Formula, System, Method, Remark, σ_surf along the 9.17 Å cell vector (tension-positive convention) [N/m], Tension-positive surface stress at right angles to the cell's 9.17 Å side [N/m], Magnitude of the shear component of the surface stress along the 9.17 Å axis [N/m]
free-standing rutile (P42/mnm) TiO2(001) slab with 10 cation layers, "2×2 supercell, 12 H2O adsorbed on each surface per 84 Å² cell", r²SCAN+rVV10, not checked against measurements, -1.28, -1.28, 0.00